Simulation summary

According to HSE06+D3(BJ), Mg₂In₂Se₃Te₂ in P-3m1 (on the lattice of Mg2In2S3Te2) has a calculated smallest valence-to-conduction band gap at the same k-point of 2.258 eV.

At the HSE06 level, Co₇NiGe₄ in C2/m (remark: doubtful: the cell isn't fully relaxed) shows an E_form of -0.1 eV atom⁻¹.